{"formula": "Sc₅Sn₃", "sg": "P6₃/mcm", "xc": "DFT (r2SCAN)", "formation energy [eV/atom]": -0.75}
{"formula": "HeTi36", "sg": "P-6m2", "case": "no spin", "xc": "DFT (r2SCAN)", "formation energy [eV/atom]": 0.09}
{"formula": "YRu₃Si₂", "sg": "P6/mmm", "xc": "DFT (PBEsol)", "formation energy [eV/atom]": -0.68}
{"formula": "Zr₃In₂Al", "sg": "P4/mmm", "xc": "r2SCAN+rVV10", "formation energy [eV/atom]": -0.46}
{"formula": "MgBiSb", "sg": "P4/nmm", "xc": "r2SCAN+rVV10", "formation energy [eV/atom]": 0.07}
{"formula": "NaAuO₂", "sg": "P2₁/c", "xc": "DFT (r2SCAN)", "formation energy [eV/atom]": -0.88}
{"formula": "Zr15WO32", "sg": "I-42m", "xc": "PBE0", "formation energy [eV/atom]": -3.46}
{"formula": "In₄As₃Se", "sg": "I4̄2m", "xc": "r2SCAN+rVV10", "formation energy [eV/atom]": -0.33}